Computed values

According to PET-OMAD-S (machine-learned potential), HfBe (Cmmm) (remark: doubtful: the cell and its end members may not have kept one structure) has a mixing energy relative to Be and Hf in the P63/mmc structure of -117.9 meV per atom.